Formula, Case, Theory, Remark, Zn 2p core-level shift (CLS) from the mean Zn binding energy in the pristine film [eV]
InGaZnO₄ in the amorphous phase, "Zn atom (neighbours O at 1.93, 1.93, 1.96 and 2.12 Å; nearest metal Zn at 2.94 Å; 3.39 Å from the defect) at an O vacancy (charge +2; the missing O was bonded to 2 In and 1 Zn; nearest metals Zn at 2.0 Å, In at 2.1 Å, In at 2.3 Å, Zn at 2.7 Å and Zn at 3.1 Å)", LAK ΔSCF on r²SCAN geometries, "not checked against measurements; a learned potential made the glass; without the cell's charged background, about 0.2 eV higher per unit of positive charge", -0.08